First-principles data

Compound; Space group; System; measured; Theory; Calculated band gap [eV]
ZrSiO4; Cmmm; -; ZrSiO4 (phase not stated): band gap 6.5 eV; rSCAN; 1.94
triclinic TaYBr₂Cl₆; P1, #1; +1% uniaxial strain along [001], other dimensions held; -; PBE+D3(BJ); 1.60